Simulation summary

Task: estimate the PBE result for ZrCu2Au intermetallic [Fm-3m] (remark: without LO-TO splitting).
Answer: highest zone-center phonon frequency 209 cm-1